First-principles data

diffusion of the Si self-interstitial along the coincidence interface of B20 CoSi(001) with Ru(0001), matched at 5:15 surface cells, rotated by 11.6°, Ru strained by 2.5% and -1.4%
functional: RPBE
remark: the same calculation in r2SCAN missed its lab check; an idealized interface; not relaxed in its magnetic state; the defect's lowest form includes an antisite, and might come apart; the interface was relaxed in a higher electronic state
migration barrier along the easiest direction, referenced to bulk: 1.13 eV
migration barrier in the easiest direction minus the bulk's, plus the segregation energy: -3.51 eV

diffusion of the Al vacancy along the coincidence interface of RuAl(110) with Ta-terminated WC-type TaN(0001), domain-matched at 6:10 surface unit cells, 24.7° twist, TaN carrying strains of 1.6% and -0.5%
functional: DFT (PBEsol)
remark: the same calculation in r2SCAN missed its lab check; an idealized interface; not relaxed in its magnetic state
migration barrier along the easiest direction, referenced to bulk: 0.17 eV
migration barrier in the easiest direction minus the bulk's, plus the segregation energy: -0.98 eV

diffusion of the Si self-interstitial along the coincidence interface of B20 CoSi(001) with Ti-terminated TiN(111), domain-matched at 6:15 surface unit cells, 0° twist, TiN carrying strains of 1.5% and -2.4%
functional: DFT (PBEsol)
remark: the same calculation in r2SCAN missed its lab check; an idealized interface; not relaxed in its magnetic state; the defect's lowest form includes an antisite, and might come apart; the interface was relaxed in a higher electronic state
migration barrier along the easiest direction, referenced to bulk: 1.15 eV
migration barrier in the easiest direction minus the bulk's, plus the segregation energy: -3.50 eV

diffusion of the Al interstitial or interstitialcy along the Σ5 (001) twist grain boundary in diamond-cubic Si, charge +1
functional: DD-PBE0
remark: not checked against measurements; no finite-size charge correction; not relaxed in its magnetic state
migration barrier along the easiest direction, referenced to bulk: 0.27 eV

diffusion of the Si self-interstitial along the coincidence interface of Si-terminated CoSi2(111) with N-terminated wurtzite AlN(000-1), matched at 9:13 surface cells, rotated by 13.9°, AlN strained by 0.7% and 0.7%
functional: RPBE
remark: the same calculation in r2SCAN missed its lab check; an idealized interface; the defect's lowest form includes an antisite, and might come apart
migration barrier along the easiest direction, referenced to bulk: -1.23 eV
migration barrier in the easiest direction minus the bulk's, plus the segregation energy: -3.12 eV

diffusion of the Si self-interstitial along the Σ3 (111)[1-10] symmetric tilt grain boundary in fluorite NiSi2
functional: RPBE
remark: not checked against measurements; the defect's lowest form includes an antisite, and might come apart
migration barrier along the easiest direction, referenced to bulk: -0.14 eV
migration barrier in the easiest direction minus the bulk's, plus the segregation energy: -3.43 eV

diffusion of the Ni self-interstitial along the metastable form of the coincidence interface of Si-terminated NiSi2(111) with N-terminated TiN(111), domain-matched at 7:12 surface unit cells, 10.9° twist, TiN carrying strains of -2.8% and -2.8%
functional: RPBE
remark: the same calculation in r2SCAN missed its lab check; an idealized interface; the defect's lowest form includes an antisite, and might come apart; a path might leave an antisite behind; the clean interface may be only metastable
migration barrier along the easiest direction, referenced to bulk: 0.06 eV
migration barrier in the easiest direction minus the bulk's, plus the segregation energy: -1.71 eV

diffusion of the Si self-interstitial along the Σ11 (113)[1-10] symmetric tilt grain boundary in fluorite CoSi2
functional: DFT (PBEsol)
remark: not checked against measurements; may depend on the cell's width; the defect's lowest form includes an antisite, and might come apart
migration barrier along the easiest direction, referenced to bulk: -1.67 eV
migration barrier in the easiest direction minus the bulk's, plus the segregation energy: -1.96 eV

diffusion of the W self-interstitial along the coincidence interface of tetragonal WSi2(110) with N-terminated TiN(111), domain-matched at 4:9 surface unit cells, 0.2° twist, TiN carrying strains of 1.2% and 0.4%
functional: r2SCAN meta-GGA
remark: this method missed its lab check; an idealized interface; a path might leave an antisite behind
migration barrier along the easiest direction, referenced to bulk: 0.87 eV
migration barrier in the easiest direction minus the bulk's, plus the segregation energy: -7.92 eV

diffusion of the Si self-interstitial along the coincidence interface of Pnma NiSi(010) with two sheets of graphene, supercell with 4:21 surface unit cells, rotation angle 12.6°, in-plane strains in graphene of 2.4% and 1%
functional: RPBE+D4
remark: the same calculation in r2SCAN missed its lab check; an idealized interface; the defect's lowest form includes an antisite, and might come apart
migration barrier along the easiest direction, referenced to bulk: -0.36 eV
migration barrier in the easiest direction minus the bulk's, plus the segregation energy: -3.54 eV

aluminum self-interstitial diffusion along a symmetrical Σ5 (210)/[001] tilt boundary in CsCl-structured RuAl
functional: RPBE
remark: not checked against measurements; the defect's lowest form includes an antisite, and might come apart; a path might leave an antisite behind
migration barrier along the easiest direction, referenced to bulk: 0.83 eV
migration barrier in the easiest direction minus the bulk's, plus the segregation energy: -2.60 eV

diffusion of the Si self-interstitial along the (101) twin boundary in MnP-type NiSi
functional: r2SCAN meta-GGA
remark: not checked against measurements; a path might leave an antisite behind; the defect's lowest form includes an antisite, and might come apart
migration barrier along the easiest direction, referenced to bulk: -0.91 eV
migration barrier in the easiest direction minus the bulk's, plus the segregation energy: -3.88 eV